Calculated properties

The (100) surface of SrRuRhP2 in I-4m2 (3.9 Å film) was studied in HSE03, where its calculated Eg equals 0.00 eV.